DFT results

Formula	Symmetry	Case	Functional	Remark	Result
Rb2SrCdAs2	P-4m2, No. 115	-	PET-OMAD-S (machine-learned potential)	-	lowest zone-centre optic mode frequency (negative when imaginary) 55.16 cm^-1
C2N2Te3	Pnma, No. 62	-	HSE06+D3(BJ)	-	lowest zone-centre optic mode frequency (negative when imaginary) 25.85 cm^-1
Sn6SSe4Te	P3m1, No. 156	-	PET-OMat-S (machine-learned potential)	-	lowest zone-centre optic mode frequency (negative when imaginary) 23.17 cm^-1
LiIBr2	R-3m, No. 166	-	PBEsol+D3	-	lowest zone-centre optic mode frequency (negative when imaginary) 59.19 cm^-1
BaCd2	P6/mmm	-	PET-OMAD-S (machine-learned potential)	-	lowest zone-centre optic mode frequency (negative when imaginary) 76.66 cm^-1
NbAl8	I4/mmm, No. 139	-	PET-OMat-S (machine-learned potential)	-	lowest zone-centre optic mode frequency (negative when imaginary) 60.14 cm^-1
Ge2SnTiO6	Fm-3m, No. 225	-	MACE-MPA-0 (machine-learned potential)	-	lowest zone-centre optic mode frequency (negative when imaginary) -254.2 cm^-1
MnFeNi6	P4/mmm, No. 123	-	MEAM (force field)	-	lowest zone-centre optic mode frequency (negative when imaginary) 142.6 cm^-1
ScTi2N3	P-3m1, No. 164	-	PET-OMAD-S (machine-learned potential)	-	lowest zone-centre optic mode frequency (negative when imaginary) 212.6 cm^-1
P2Te3	C2/m, No. 12	-	rev-vdW-DF2	doubtful: it relaxed to a cell whose proportions differ from the given one's by over 8%	lowest zone-centre optic mode frequency (negative when imaginary) 66.16 cm^-1
Pt6NiBi	P4/mmm, No. 123	-	PET-OMat-S (machine-learned potential)	-	lowest zone-centre optic mode frequency (negative when imaginary) 30.11 cm^-1
Fe4MnGa5	P4/mmm, No. 123	-	MACE-MPA-0 (machine-learned potential)	-	lowest zone-centre optic mode frequency (negative when imaginary) 70.61 cm^-1
CaAl2ZrO6	R3	-	MACE-MPA-0+D3(BJ) (machine-learned potential)	-	lowest zone-centre optic mode frequency (negative when imaginary) 171.1 cm^-1
ordered CsK0.5Rb0.5S3	Cm, No. 8	-	GGA-PBEsol	-	lowest zone-centre optic mode frequency (negative when imaginary) 39.98 cm^-1; mean high-frequency relative permittivity 4.135; polarization-averaged long-wavelength refractive index 2.034
MnFePd2Ni4	P4/mmm	-	PET-OMat-S (machine-learned potential)	-	lowest zone-centre optic mode frequency (negative when imaginary) 124.9 cm^-1
MnFe2PtPd2	C2/m, No. 12	-	PET-OMat-S (machine-learned potential)	-	lowest zone-centre optic mode frequency (negative when imaginary) 88.97 cm^-1
ZrNb2MoSi4	R-3m, No. 166	-	PET-OMAD-S (machine-learned potential)	-	lowest zone-centre optic mode frequency (negative when imaginary) 116.1 cm^-1
Ag5BiO5	C2/m, No. 12	-	MACE-MPA-0 (machine-learned potential)	-	lowest zone-centre optic mode frequency (negative when imaginary) -59.02 cm^-1
ordered GaP0.4As0.2Sb0.4	I-4m2, No. 119	-	PET-OMAD-S+D3(BJ) (machine-learned potential)	-	lowest zone-centre optic mode frequency (negative when imaginary) 43.12 cm^-1
KPtH3	P63/mmc	-	HSE	-	lowest zone-centre optic mode frequency (negative when imaginary) -703.7 cm^-1
AgSn4	Ccce, No. 68	-	SevenNet-l3i5 (machine-learned potential)	-	lowest zone-centre optic mode frequency (negative when imaginary) 10.59 cm^-1
Ba3La3LuO9	R3	-	SevenNet-l3i5 (machine-learned potential)	-	lowest zone-centre optic mode frequency (negative when imaginary) 54.11 cm^-1
ordered In0.25Ga0.75Sb0.5As0.5	P3m1, No. 156	-	PET-OMAD-S (machine-learned potential)	-	lowest zone-centre optic mode frequency (negative when imaginary) 30.51 cm^-1
TiTa3C3Si	R3m, No. 160	-	MACE-MPA-0 (machine-learned potential)	-	lowest zone-centre optic mode frequency (negative when imaginary) 49.66 cm^-1
Ru5Ge	Cmmm, No. 65	-	PET-OMat-S (machine-learned potential)	-	lowest zone-centre optic mode frequency (negative when imaginary) 42.58 cm^-1
Ag2CuRu2	I4/mmm, No. 139	-	GGA-PBEsol	-	lowest zone-centre optic mode frequency (negative when imaginary) 85.77 cm^-1
GeH3Br	Cmc21	-	HSE06+D3	-	lowest zone-centre optic mode frequency (negative when imaginary) 33.35 cm^-1
C40 CrSi2	P6222	-0.5% uniaxial strain along [0001]	r²SCAN	-	lowest zone-centre optic mode frequency (negative when imaginary) 210.6 cm^-1
WCu5	P-62m, No. 189	-	EAM (force field)	-	lowest zone-centre optic mode frequency (negative when imaginary) 52.08 cm^-1
C8H6BrN3O2	P-1, No. 2	-	rVV10	-	lowest zone-centre optic mode frequency (negative when imaginary) 43.06 cm^-1
TaW2SiMo2	I4/mmm, No. 139	-	PET-OMat-S (machine-learned potential)	-	lowest zone-centre optic mode frequency (negative when imaginary) 53.24 cm^-1
W2IrPtNi2	P4mm, No. 99	-	PET-OMat-S (machine-learned potential)	-	lowest zone-centre optic mode frequency (negative when imaginary) 72.09 cm^-1